Computed values

## clean Si(001)-2×1, strained by −1.5% in its plane, reaction SiHCl3(g) → SiHCl2* + Cl* (dissociative adsorption; the two halves go to the two atoms of one dimer) at whichever two nearby dimer atoms give the lowest path (bare Si and bare Si), 2.29 nm² cell
transition-state theory on RPBE//r²SCAN+rVV10 results
remark: r2SCAN+rVV10 missed its lab check on barriers
log10 of the rate of crossing the barrier in s⁻¹ (from the gas at 1 Torr, per free site, 400 °C): -2.7
log10 of the rate of crossing the barrier in s⁻¹ (from the gas at 1 Torr, per free site, 600 °C): -1.7
log10 of the rate of crossing the barrier in s⁻¹ (from the gas at 1 Torr, per free site, 800 °C): -1.1
log10 of the rate of crossing the barrier in s⁻¹ (from the gas at 1 Torr, per free site, 1000 °C): -0.7

## polar orthorhombic (Pca21) HfO2 with Y on 6.25% of the cation sites and compensating vacancies on 1.56% of the O sites, (111) film at 0% biaxial strain, one quasi-random Hf30Y2O63 cell, single domain, axis 1 the long one and 3 along the polarization as counted from fluorite
DFT-LDA results
remark: not checked against measurements
elastic constant C44: 89 GPa
elastic constant C55: 89 GPa
elastic constant C66: 127 GPa